{"compound": "SrMgIr", "space_group": "Pnma", "method": "r2SCAN", "resistivity times mean free path along worst axis [×10⁻¹⁶ Ω m²]": 27.8}
{"compound": "SrY2TiN4", "space_group": "Cmcm", "method": "r2SCAN", "elastic constant (C44) [GPa]": 37.9, "elastic constant (C55) [GPa]": 93.3, "elastic constant (C66) [GPa]": 64.9}